First-principles data

At the PET-OMAD-S (machine-learned potential) level, Ta₂O₅ (Pmmn, orthorhombic) (+3% [001] uniaxial strain, lateral dimensions fixed) (remark: doubtful) shows an energy relative to the unstrained cell of 12.97 meV/atom and a uniaxial stress, positive in tension of 8.553 GPa.

At the PET-MAD-S 1.6 (machine-learned potential) level, In3PSb2 (I-4m2) (+1.5% biaxial strain in the (001) plane) shows an energy relative to the unstrained cell of 2.802 meV/atom and a mean in-plane stress, positive in tension of 0.935 GPa.